Computed values

Crystal	Space group	System	experiment	Theory	Remark	E_f [eV atom⁻¹]
Bi4Sb4Se6TeS5	Pm	-	-	PBE+D3(BJ)	-	-0.33
SnAu4Sc4Ge3	P-43m	-	-	SCAN	-	-0.99
ZnBe2Cd2Mg3S8	P2	-	-	DFT (PBE)	doubtful: it includes the strain energy of another functional's geometry	-1.03
AlB2N3	-	sheet	-	DFT (PBEsol)	-	-1.04
LaSn4	Cmcm	-	-	r2SCAN meta-GGA	doubtful: it includes the strain energy of another functional's geometry	-0.42
Ga2AlB2P5	R3m	-	-	AM05	doubtful: it includes the strain energy of another functional's geometry	-0.19
HfTiN2	P4/mmm	-	-	DFT (PBE)	-	-1.72
BiCrS2Br2	Pmm2	sheet, 1 layer	-	DFT-LDA	doubtful: it includes the strain energy of another functional's geometry	-0.66
β-gallium selenide	P63/mmc	-	GaSe (phase not stated): formation enthalpy -145 kJ/mol (single crystal, 298.15 K, combustion and synthesis calorimetry)	r2SCAN+D4	doubtful: it includes the strain energy of another functional's geometry	-0.68
tantalum diselenide	P63/mmc	sheet, layer count 1	-	optB88-vdW	doubtful: it includes the strain energy of another functional's geometry	-0.75
Ga6NbTa	C2/m	-	-	PET-OMAD-S (machine-learned potential)	-	-0.29
GeSb2Se2Te2	R3m	sheet, 1 layer	-	r2SCAN+rVV10	doubtful: it includes the strain energy of another functional's geometry	0.04